Calculated properties

Al2SiO5 in the amorphous state, reaction Al-O + HCl → Al-Cl + H-O of one molecule with one Al-O bond, for one representative 1.91 Å Al–O bond, attacked Al coordinated by 6 O, leaving O by 3 Al, at 95° and 164° to the breaking bond / r2SCAN+rVV10 (remark: this method missed its lab check on reaction energies; a learned potential made the glass; other bonds change too; the search is unsure in glasses with a metal; the molecule falls apart with no barrier) / reaction energy relative to the gas-phase molecule and the pristine glass (negative = exothermic): 0.88 eV
bare hexagonal La2O3(0001), ligand transfer O* + SF4 → O-SF3* + F*, which hands F to a top La atom (originally bonded to 6 O), 1.20 nm² cell / ωB97M-V//r2SCAN+rVV10 (remark: not checked against measurements) / adsorption energy of the reactant in the initial state, negative when bound: -1.28 eV / ΔE_rxn (separated reactants → product): -1.82 eV / reaction energy ΔE = E(product) − E(separated reactants), most favorable site found: -2.82 eV
wurtzite gallium nitride [P63mc], N–Al complex (N_i–Al_Ga), minimum-energy configuration at every charge state / HSE06 hybrid DFT (remark: not checked against measurements) / (0/−1) level relative to the valence band maximum: 2.40 eV / pressure coefficient of ε(0/-1) − EV: 2 meV/GPa / d[EC − ε(0/-1)]/dP: 36 meV/GPa
gaseous Co(NO), name: nitrosylcobalt / G0W0@ωB97X-D3(BJ)//ωB97X-D3(BJ) (remark: not checked against measurements; a ground state's spin is unsure; spin-contaminated; lacks the spin-orbit correction) / ionisation energy of occupied level 19, counted from the highest, degenerate levels grouped: 34.9 eV
magnesium aluminate spinel [Fd-3m], Bi on the Mg site, chemical potentials referenced to the elemental phases / r2SCAN with HSE06 band edges (remark: not checked against measurements) / formation energy (EF = Eg/2): 6.64 eV / most stable charge state with the Fermi level at midgap: 1 e
a bilayer of PtSSe (Se-Pt-S from the bottom) on PtS2 in AbC BaC stacking, sites lettered from the bottom, anions in capitals, strained to a common lattice / rev-vdW-DF2 (remark: not checked against measurements) / electrostatic potential jump from the vacuum below to the vacuum above: -595.0 mV / frequency of the shearing vibration between rigid layers: 17.8 cm-1 / interlayer breathing mode of rigid layers: 28.3 cm-1
beta-gallium oxide [C2/m], Mo on the Ga site, charge +2, spin 1/2, on the Ga site with 6 O at a mean 2.00 Å, about Cs symmetry, nucleus: O with 1 Mo at 1.91 Å and 2 Ga at 1.93 Å, 1.91 Å from the atom with the most spin / DD-PBE0 on HSE06 geometries / isotropic ¹⁷O HFCC: 3.40 MHz / A_dip(¹⁷O) (A∥ = A_iso + 2A_dip): 1.94 MHz / oxygen-17 quadrupole coupling constant (QCC): 3.82 MHz / ∫(ρ↑ − ρ↓) dV over the atom's Voronoi cell: -0.012 electrons
amorphous SiO2 with 4.1 OH/nm², reaction O-H* + O-GeCl3* → (O)2GeCl2* + HCl (later ligand exchange; following O-H* + GeCl4 → O-GeCl3* + HCl; the grafted Ge is bonded to one O of the surface), 1.45 nm² surface cell / transition-state theory on RPBE//r2SCAN+rVV10 (remark: r2SCAN+rVV10 missed its lab check on barriers; a higher saddle may lie on the way; one patch of a glass that a learned potential made) / log k (base 10, s⁻¹), 100 °C: 0.5 / log k (base 10, s⁻¹), 200 °C: 3.0 / log k (base 10, s⁻¹), 300 °C: 4.6 / log k (base 10, s⁻¹), 400 °C: 5.7